crystal & case & functional & remark & result \\
\hline
conversion of Ta(NH)Cl* + H* to Ta(NH)* + HCl* on the N termination of ε-TaN(10-11) & - & harmonic transition-state theory on r2SCAN+rVV10//rev-vdW-DF2 & the same calculation in rev-vdW-DF2 missed its lab check on barriers; freeing the products takes more than this barrier; probably too high; only an estimate, as no saddle converged; a reactant or product has no intact minimum & base-10 logarithm of the per-site forward rate constant in s⁻¹ at 200 °C and unit coverages -20.2; base-10 logarithm of the per-site forward rate constant in s⁻¹ at 300 °C and unit coverages -14.2; base-10 logarithm of the per-site forward rate constant in s⁻¹ at 400 °C and unit coverages -10.1 \\
reaction SiH3SiHSiH3* → SiH3SiH* + SiH3* on Mo/Si-terminated tetragonal MoSi2(110) & - & harmonic transition-state theory on rev-vdW-DF2 & this method missed its lab check on barriers; an adsorbate has partly split & log10 k$_{fwd}$ (s⁻¹) at 200 °C 8.4; log10 k$_{fwd}$ (s⁻¹) at 300 °C 9.2; log10 k$_{fwd}$ (s⁻¹) at 400 °C 9.8 \\
fragmentation of BH$_{2}$N(C(CH$_{3}$)(NCH(CH$_{3}$)$_{2}$))(CH(CH$_{3}$)$_{2}$) adsorbed on Co(0001) into the surface species BH$_{2}$ and N,N'-diisopropylacetamidinate & iPr-amd: N,N'-diisopropylacetamidinate & harmonic transition-state theory on r2SCAN+rVV10//rev-vdW-DF2 & the same calculation in rev-vdW-DF2 missed its lab check on barriers & log10 k$_{fwd}$ (s⁻¹) at 200 °C 2.4; log10 k$_{fwd}$ (s⁻¹) at 300 °C 4.3; log10 k$_{fwd}$ (s⁻¹) at 400 °C 5.7; log10 of the backward rate constant in site⁻¹ s⁻¹ at 300 °C and unit coverages 9.9; log10 of the probability of reaction per surface impingement from the gas at 300 °C 0.0 \\
*AlH(CH$_{3}$)$_{2}$ + *CoCl$_{2}$ → *AlH(CH$_{3}$)$_{2}$Cl + *CoCl on the mixed Al/Co-terminated CoAl(110) surface & - & harmonic transition-state theory on r2SCAN+rVV10//rev-vdW-DF2 & the same calculation in rev-vdW-DF2 missed its lab check on barriers; the energy of spin polarization is rev-vdW-DF2's; the program warned about an electronic state; close to its periodic image, so may depend on the cell's size; may be too high, as its change with spin is borrowed; only an estimate, as no saddle converged; the slab's lower magnetic state isn't used; further bonds break past the saddle & base-10 logarithm of the per-site forward rate constant in s⁻¹ at 200 °C and unit coverages 8.5; base-10 logarithm of the per-site forward rate constant in s⁻¹ at 300 °C and unit coverages 9.1; base-10 logarithm of the per-site forward rate constant in s⁻¹ at 400 °C and unit coverages 9.4; log10 of the backward rate constant in site⁻¹ s⁻¹ at 300 °C and unit coverages 10.0 \\
surface reaction CHCHCHCC_ads → CHCHCH_ads + C2_ads on RuAl(100), Al termination & - & harmonic transition-state theory on r2SCAN+rVV10//rev-vdW-DF2 & the same calculation in rev-vdW-DF2 missed its lab check on barriers; the barrier may be too low, as DFT didn't follow the whole path & log10 k$_{fwd}$ (s⁻¹) at 200 °C 2.3; log10 k$_{fwd}$ (s⁻¹) at 300 °C 4.3; log10 k$_{fwd}$ (s⁻¹) at 400 °C 5.7; log10 of the backward rate constant in site⁻¹ s⁻¹ at 300 °C and unit coverages 4.4 \\
elementary step IrF$_{5}$* + * → IrF$_{4}$* + F* on Ir(111) & - & harmonic transition-state theory on rev-vdW-DF2 & this method missed its lab check on barriers; further bonds break past the saddle & log10 k$_{fwd}$ (s⁻¹) at 200 °C 8.4; log10 k$_{fwd}$ (s⁻¹) at 300 °C 9.2; log10 k$_{fwd}$ (s⁻¹) at 400 °C 9.8; log10 of the backward rate constant in site⁻¹ s⁻¹ at 300 °C and unit coverages 5.8 \\
reaction AlH(N(CH3)3)* → Al(N(CH3)3)* + H* on Al-terminated Al3Ta(110) & - & harmonic transition-state theory on r2SCAN+rVV10//rev-vdW-DF2 & the same calculation in rev-vdW-DF2 missed its lab check on barriers; the saddle has no imaginary mode on a rigid slab & log10 k$_{fwd}$ (s⁻¹) at 200 °C 6.9; log10 k$_{fwd}$ (s⁻¹) at 300 °C 7.9; log10 k$_{fwd}$ (s⁻¹) at 400 °C 8.7; log10 of the backward rate constant in site⁻¹ s⁻¹ at 300 °C and unit coverages 11.9 \\
reaction acac* → CH3C(O)CC(CH3)O* + H* on Ru/Si-terminated CsCl-type RuSi(110) & acac: acetylacetonate & harmonic transition-state theory on r2SCAN+rVV10//rev-vdW-DF2 & the same calculation in rev-vdW-DF2 missed its lab check on barriers & log10 k$_{fwd}$ (s⁻¹) at 200 °C 8.0; log10 k$_{fwd}$ (s⁻¹) at 300 °C 9.0; log10 k$_{fwd}$ (s⁻¹) at 400 °C 9.7; log10 of the backward rate constant in site⁻¹ s⁻¹ at 300 °C and unit coverages 7.6 \\
dissociation of Mo(N(CH$_{3}$)$_{2}$)2* into Mo(N(CH$_{3}$)$_{2}$)* and N(CH$_{3}$)$_{2}$* on Mo(111) & - & harmonic transition-state theory on optB88-vdW//rev-vdW-DF2 & the same calculation in rev-vdW-DF2 missed its lab check on barriers & log10 k$_{fwd}$ (s⁻¹) at 200 °C 8.9; log10 k$_{fwd}$ (s⁻¹) at 300 °C 9.7; log10 k$_{fwd}$ (s⁻¹) at 400 °C 10.3; log10 of the backward rate constant in site⁻¹ s⁻¹ at 300 °C and unit coverages 10.0 \\
scission of surface-bound CH$_{3}$C(CH$_{3}$)NCCH into surface-bound CH$_{3}$C(CH$_{3}$)N and CHC on the Co/Si termination of CoSi(100) & - & harmonic transition-state theory on optB88-vdW//rev-vdW-DF2 & the same calculation in rev-vdW-DF2 missed its lab check on barriers; the barrier may be too low, as DFT didn't follow the whole path & log10 k$_{fwd}$ (s⁻¹) at 200 °C 4.8; log10 k$_{fwd}$ (s⁻¹) at 300 °C 6.2; log10 k$_{fwd}$ (s⁻¹) at 400 °C 7.1; log10 of the backward rate constant in site⁻¹ s⁻¹ at 300 °C and unit coverages 1.3; log10 of the probability of reaction per surface impingement from the gas at 300 °C 0.0 \\
surface reaction Al(CH$_{3}$)Br_ads → AlBr_ads + CH$_{3}$_ads on Al$_{3}$Ti(110), Al termination & - & harmonic transition-state theory on optB88-vdW//rev-vdW-DF2 & the same calculation in rev-vdW-DF2 missed its lab check on barriers & log10 k$_{fwd}$ (s⁻¹) at 200 °C 7.5; log10 k$_{fwd}$ (s⁻¹) at 300 °C 8.3; log10 k$_{fwd}$ (s⁻¹) at 400 °C 8.9; log10 of the backward rate constant in site⁻¹ s⁻¹ at 300 °C and unit coverages 12.1 \\
H-elimination step cyclo[C(CHCH)CHCHCHCH]* → cyclo[C(CHC)CHCHCHCH]* + H* on an Ni(111) slab & - & harmonic transition-state theory on r2SCAN+rVV10//rev-vdW-DF2 & the same calculation in rev-vdW-DF2 missed its lab check on barriers & log10 k$_{fwd}$ (s⁻¹) at 200 °C 7.6; log10 k$_{fwd}$ (s⁻¹) at 300 °C 8.6; log10 k$_{fwd}$ (s⁻¹) at 400 °C 9.3; log10 of the backward rate constant in site⁻¹ s⁻¹ at 300 °C and unit coverages 8.4 \\
surface reaction Al(CH$_{3}$)$_{3}$Cl* + TiCl$_{3}$* → Al(CH$_{3}$)$_{2}$Cl* + Ti(CH$_{3}$)Cl$_{3}$* on the Al-terminated γ-TiAl(110) surface & - & harmonic transition-state theory on RPBE//rev-vdW-DF2 & may include the slab's own magnetism; the saddle is only one stage's, and another may be higher; DFT didn't follow the whole path & base-10 logarithm of the per-site forward rate constant in s⁻¹ at 200 °C and unit coverages 9.1; base-10 logarithm of the per-site forward rate constant in s⁻¹ at 300 °C and unit coverages 9.6; base-10 logarithm of the per-site forward rate constant in s⁻¹ at 400 °C and unit coverages 10.0 \\
the reaction Al(N(CH3)2)2(acac)* → Al(N(CH3)2)(acac)* + N(CH3)2* on Al-terminated θ-CuAl2(001) & acac: acetylacetonate & harmonic transition-state theory on r2SCAN+rVV10//rev-vdW-DF2 & the same calculation in rev-vdW-DF2 missed its lab check on barriers & log10 k$_{fwd}$ (s⁻¹) at 200 °C -1.6; log10 k$_{fwd}$ (s⁻¹) at 300 °C 1.1; log10 k$_{fwd}$ (s⁻¹) at 400 °C 2.9; log10 of the backward rate constant in site⁻¹ s⁻¹ at 300 °C and unit coverages 0.6; log10 of the probability of reaction per surface impingement from the gas at 300 °C 0.0 \\
the reaction Ru(EtCp)(dmpd)* → Ru(dmpd)* + (EtCp)* on Ru(10-15) & dmpd: 2,4-dimethylpentadienyl & harmonic transition-state theory on r2SCAN+rVV10//rev-vdW-DF2 & the same calculation in rev-vdW-DF2 missed its lab check on barriers; DFT didn't follow the whole path; an earlier saddle may be higher & log10 k$_{fwd}$ (s⁻¹) at 200 °C 12.9; log10 k$_{fwd}$ (s⁻¹) at 300 °C 12.9; log10 k$_{fwd}$ (s⁻¹) at 400 °C 12.9; log10 of the backward rate constant in site⁻¹ s⁻¹ at 300 °C and unit coverages -4.0; log10 of the probability of reaction per surface impingement from the gas at 300 °C 0.0 \\
reaction Si(CH3)(N(C(CH3)(NCH3))(CH3))* → SiN(C(CH3)(NCH3))(CH3)* + CH3* on Cu(111) & - & harmonic transition-state theory on rev-vdW-DF2 & this method missed its lab check on barriers & log10 k$_{fwd}$ (s⁻¹) at 200 °C -2.3; log10 k$_{fwd}$ (s⁻¹) at 300 °C 0.3; log10 k$_{fwd}$ (s⁻¹) at 400 °C 2.1; log10 of the backward rate constant in site⁻¹ s⁻¹ at 300 °C and unit coverages 7.9 \\
reaction Al(acac)* → Al* + acac* on Al/Sc-terminated Al3Sc(111) & acac: acetylacetonate & harmonic transition-state theory on rev-vdW-DF2 & this method missed its lab check on barriers; DFT didn't follow the whole path & log10 k$_{fwd}$ (s⁻¹) at 200 °C 4.0; log10 k$_{fwd}$ (s⁻¹) at 300 °C 5.3; log10 k$_{fwd}$ (s⁻¹) at 400 °C 6.2; log10 of the backward rate constant in site⁻¹ s⁻¹ at 300 °C and unit coverages 4.6 \\
the reaction CH2NCH* → CHNCH* + H* on Si-terminated CoSi2(111) & - & harmonic transition-state theory on rev-vdW-DF2 & this method missed its lab check on barriers & log10 k$_{fwd}$ (s⁻¹) at 200 °C 9.3; log10 k$_{fwd}$ (s⁻¹) at 300 °C 10.0; log10 k$_{fwd}$ (s⁻¹) at 400 °C 10.6; log10 of the backward rate constant in site⁻¹ s⁻¹ at 300 °C and unit coverages 9.5 \\
Ir(C$_{2}$H$_{5}$)(CO)$_{3}$ + H → Ir(CO)$_{3}$ + C$_{2}$H$_{6}$ reaction with all species adsorbed on Al/Ir-terminated IrAl(110) & - & harmonic transition-state theory on rev-vdW-DF2 & this method missed its lab check on barriers & base-10 logarithm of the per-site forward rate constant in s⁻¹ at 200 °C and unit coverages 1.8; base-10 logarithm of the per-site forward rate constant in s⁻¹ at 300 °C and unit coverages 3.6; base-10 logarithm of the per-site forward rate constant in s⁻¹ at 400 °C and unit coverages 5.0; log10 of the backward rate constant in site⁻¹ s⁻¹ at 300 °C and unit coverages 2.1 \\
breakdown of Al(CH3)Cl2 already adsorbed on rhodium (211) into AlCl2* and CH3* & - & harmonic transition-state theory on r2SCAN+rVV10//rev-vdW-DF2 & the same calculation in rev-vdW-DF2 missed its lab check on barriers; the slab's lower magnetic state isn't used & log10 k$_{fwd}$ (s⁻¹) at 200 °C 12.0; log10 k$_{fwd}$ (s⁻¹) at 300 °C 12.1; log10 k$_{fwd}$ (s⁻¹) at 400 °C 12.2; log10 of the backward rate constant in site⁻¹ s⁻¹ at 300 °C and unit coverages 6.8; log10 of the probability of reaction per surface impingement from the gas at 300 °C 0.0 \\
the reaction Pt(MeCp)(CH3)3* → Pt(cyclo[C(CH2)CHCHCHCH])(CH3)3* + H* on Si-terminated PtSi(011) (axes b < a < c) & - & harmonic transition-state theory on r2SCAN+rVV10//rev-vdW-DF2 & the same calculation in rev-vdW-DF2 missed its lab check on barriers & log10 k$_{fwd}$ (s⁻¹) at 200 °C 5.6; log10 k$_{fwd}$ (s⁻¹) at 300 °C 6.8; log10 k$_{fwd}$ (s⁻¹) at 400 °C 7.7; log10 of the probability of reaction per surface impingement from the gas at 300 °C -0.9 \\
dissociation of adsorbed N$_{2}$H$_{4}$ into adsorbed NH$_{2}$NH and H on Mo/N-terminated β-Mo$_{2}$N(001) & - & harmonic transition-state theory on r2SCAN+rVV10//rev-vdW-DF2 & the same calculation in rev-vdW-DF2 missed its lab check on barriers & log10 k$_{fwd}$ (s⁻¹) at 200 °C 8.6; log10 k$_{fwd}$ (s⁻¹) at 300 °C 9.4; log10 k$_{fwd}$ (s⁻¹) at 400 °C 10.0; log10 of the backward rate constant in site⁻¹ s⁻¹ at 300 °C and unit coverages 2.1; log10 of the probability of reaction per surface impingement from the gas at 300 °C 0.0 \\
decomposition of adsorbed SiCl$_{2}$N(C(CH$_{3}$)(NCH$_{3}$))(CH$_{3}$) to adsorbed Me-amd and SiCl$_{2}$ on Si-terminated MnP-type RhSi(011) (lattice parameters b < a < c) & Me-amd: N,N'-dimethylacetamidinate & harmonic transition-state theory on r2SCAN+rVV10//rev-vdW-DF2 & the same calculation in rev-vdW-DF2 missed its lab check on barriers & log10 k$_{fwd}$ (s⁻¹) at 200 °C 5.6; log10 k$_{fwd}$ (s⁻¹) at 300 °C 6.8; log10 k$_{fwd}$ (s⁻¹) at 400 °C 7.7; log10 of the backward rate constant in site⁻¹ s⁻¹ at 300 °C and unit coverages 5.9 \\
reaction Ti(CH3)(Cp)* → Ti(CH3)* + (Cp)* on Si-terminated TiSi(210) (axes b < c < a) & - & harmonic transition-state theory on optB88-vdW//rev-vdW-DF2 & the same calculation in rev-vdW-DF2 missed its lab check on barriers; the saddle has no imaginary mode on a rigid slab; DFT didn't follow the whole path & log10 k$_{fwd}$ (s⁻¹) at 200 °C -5.2; log10 k$_{fwd}$ (s⁻¹) at 300 °C -2.0; log10 k$_{fwd}$ (s⁻¹) at 400 °C 0.2; log10 of the backward rate constant in site⁻¹ s⁻¹ at 300 °C and unit coverages 10.2 \\